First-principles data

monoclinic hafnium dioxide, fluorine-yttrium pair (F_{O}–Y_{Hf}), q = -1, S = 1/2, 3-fold coordinated O site with a mean Hf–O distance of 2.08 Å, approximate C1 symmetry
functional: DD-PBE0 on HSE06 geometries
net unpaired spin on all fluorine atoms combined: 0.01 electrons
net unpaired spin on all hafnium atoms combined: 0.63 electrons
net unpaired spin on all oxygen atoms combined: 0.36 electrons
net unpaired spin on all yttrium atoms combined: 0.00 electrons

monoclinic ZrO2 (space group P21/c), F on O's site next to Y on Zr's site, charge +1, spin 1/2, on the O site with 3 Zr at a mean 2.09 Å, about C1 symmetry
functional: DD-PBE0 on HSE06 geometries
net unpaired spin on all fluorine atoms combined: 0.00 electrons
net unpaired spin on all oxygen atoms combined: 1.04 electrons
net unpaired spin on all yttrium atoms combined: 0.00 electrons
net unpaired spin on all zirconium atoms combined: -0.04 electrons

rutile (titania), fluorine-fluorine pair (F_{O}–F_{O}), charge state 0, total spin 1, approximate point group C2
functional: DFT-HSE06
net unpaired spin on all fluorine atoms combined: 0.00 electrons
net unpaired spin on all oxygen atoms combined: 0.09 electrons
net unpaired spin on all titanium atoms combined: 1.91 electrons

wurtzite gallium(III) nitride (space group #186), lithium-fluorine pair (Li_{Ga}–F_{i}), -2 charge state, S = 1/2, symmetry close to Cs
functional: r²SCAN on HSE06 geometries
net unpaired spin on all fluorine atoms combined: 0.09 electrons
net unpaired spin on all gallium atoms combined: -0.02 electrons
net unpaired spin on all lithium atoms combined: 0.00 electrons
net unpaired spin on all nitrogen atoms combined: 0.93 electrons

ordered Hf0.5Zr0.5O2 (space group #7), fluorine-tantalum pair (F_{O}–Ta_{Hf}), polar orthorhombic, layer-by-layer Hf/Zr ordering on (001), defect charge -1, total spin 1/2, O site (nearest neighbors: 2 Hf + 2 Zr, avg. 2.19 Å), defect point group ≈ C1
functional: DD-PBE0 on HSE06 geometries
remark: this charge is never the stable one
net unpaired spin on all fluorine atoms combined: 0.01 electrons
net unpaired spin on all hafnium atoms combined: 0.05 electrons
net unpaired spin on all oxygen atoms combined: 0.27 electrons
net unpaired spin on all tantalum atoms combined: 0.56 electrons
net unpaired spin on all zirconium atoms combined: 0.12 electrons